Within ωB97M-V//ωB97X-D3(BJ), gaseous FeI(CO)3 (name: tricarbonyliodoiron) (remark: a ground state's spin is unsure) is found to have a Fe 3d share of the extra electron's orbital in the relaxed anion of 66 %, a C 2s share of the extra electron's orbital in the relaxed anion of 10 %, a I 5p share of the extra electron's orbital in the relaxed anion of 9 %, a C 2p share of the extra electron's orbital in the relaxed anion of 9 % and a root-mean-square radius of the extra electron's orbital in the relaxed anion of 1.5 Å. gaseous Fe(CO)3(NCMe) (name: (acetonitrile)tricarbonyliron) was studied in ωB97M-V//ωB97X-D3(BJ), where its Fe 3d share of the extra electron's orbital in the relaxed anion equals 53 %, its C 2p share of the extra electron's orbital in the relaxed anion equals 26 %, its O 2p share of the extra electron's orbital in the relaxed anion equals 9 %, its share of the extra electron's orbital in the relaxed anion that lies outside the free atoms' occupied shells equals 5 % and its root-mean-square radius of the extra electron's orbital in the relaxed anion equals 1.9 Å.